compound; symmetry; functional; band gap narrowing due to parallel spin alignment (HSE06) [eV]; HSE06 energy gap of the FM spin configuration [eV]
MnBr2; P-3m1, No. 164; HSE06; 0.09; 4.02